Computed values

Compound, Space group, Method, ⟨m_h*⟩ [m_e]
Zn5Mg13Te6O36, No. 1, "r²SCAN, averaged at 300 K", 6.66
ZnMgAs4, No. 22, "r²SCAN, averaged at 300 K", 0.34
2H-CdI2, P-3m1, "r²SCAN, averaged at 300 K", 0.96
Hg3B2O6, No. 167, "r²SCAN+rVV10, averaged at 300 K", 3.34
Li2SnO3, C2/c, "r²SCAN, averaged at 300 K", 1.96
MoMnN2, No. 160, "r²SCAN, averaged at 300 K", 1.22
MnPbTeI2, No. 156, "r²SCAN+rVV10, averaged at 300 K", 0.91
half-Heusler MgLiSb, -, "r²SCAN, averaged at 300 K", 0.48
La3Si6N11, P4bm, "r²SCAN, averaged at 300 K", 1.63
LaI5, No. 18, "r²SCAN+rVV10, averaged at 300 K", 0.89
NaAgY2S4, Imma, "r²SCAN, averaged at 300 K", 0.712
SnCaN2, No. 194, "r²SCAN, averaged at 300 K", 0.81